{"compound": "Cr2NbO6", "space_group": "Pbcn", "method": "r2SCAN+U", "max. atomic moment [Bohr magnetons]": 2.13, "volume magnetization μ0M [T]": 0.63, "magnitude of the spin polarization at the Fermi level [%]": 100, "ferromagnetic stabilization energy relative to the lowest competing magnetic order [meV per magnetic atom]": 4}
{"compound": "Ge2Bi5", "space_group": "P1", "method": "r2SCAN+rVV10", "ρ [g/cc]": 8.54, "energy relative to competing phases [meV atom⁻¹]": 58, "E_coh [eV atom⁻¹]": 2.92, "N(EF) [per eV per atom]": 0.09}
{"compound": "CaSc2Ni", "space_group": "Pnma", "method": "DFT (r2SCAN)", "atomic volume [A^3/atom]": 23.6}
{"compound": "TlCuSiTe3", "space_group": "P222_1", "method": "DFT (r2SCAN)", "r2SCAN high-frequency relative permittivity": 12.32}
{"compound": "AlSn2Se5F", "space_group": "C2/m", "method": "r2SCAN+rVV10", "atomic volume [A^3/atom]": 24.6}
{"compound": "Ta2NbO8", "space_group": "C2/m", "method": "r2SCANh", "calculated energy band gap [eV]": 3.55}
{"compound": "Ag26W7O34", "space_group": "P2", "method": "hybrid DFT (HSE06)", "calculated energy band gap [eV]": 1.53}
{"compound": "Mg3Fe12Ni8B6", "space_group": "Fm-3m", "system": "(100) surface", "method": "DFT (r2SCAN)", "surface energy [J/m2]": 2.35}
{"compound": "(100) Li2Mn2GeO5 surface", "space_group": "Pnma", "method": "DFT (r2SCAN)", "surface energy [J/m2]": 0.31}
{"compound": "(210) BeCN2 surface", "space_group": "I-42d", "method": "r2SCAN+rVV10", "surface energy [J/m2]": 0.59}
{"compound": "Hf3P4", "space_group": "R-3m", "method": "r2SCAN+rVV10", "net magnetization [μB/atom]": 0.00}
{"compound": "Mg2Ti2Se5", "space_group": "C2/m", "method": "r2SCAN+rVV10", "net magnetization [μB/atom]": 0.01}
{"compound": "Hf2Sn4Ta2O13", "space_group": "P1", "method": "DFT (r2SCAN)", "remark": "with spin-orbit coupling", "energy relative to competing phases [meV atom⁻¹]": 51}
{"compound": "Ti7TaFe8", "space_group": "Pm-3m", "method": "DFT (r2SCAN)", "remark": "the magnetic order is undecided", "max. atomic moment [Bohr magnetons]": 0.86, "volume magnetization μ0M [T]": 0.06, "magnitude of the spin polarization at the Fermi level [%]": 65}
{"compound": "VOSe", "space_group": "C2/m", "method": "r2SCAN+rVV10", "remark": "the magnetic order is undecided", "max. atomic moment [Bohr magnetons]": 1.25, "volume magnetization μ0M [T]": 0.27, "magnitude of the spin polarization at the Fermi level [%]": 72, "ferromagnetic stabilization energy relative to the lowest competing magnetic order [meV per magnetic atom]": 2}
{"compound": "Rb3Sb2I6Br3", "space_group": "P-3m1", "method": "r2SCAN+rVV10", "net magnetization [μB/atom]": 0.00}